1. YTa2Ni2 (space group I4/mmm): r2SCAN+rVV10 density of states within about 0.2 eV of the Fermi level 1.332 states/eV per atom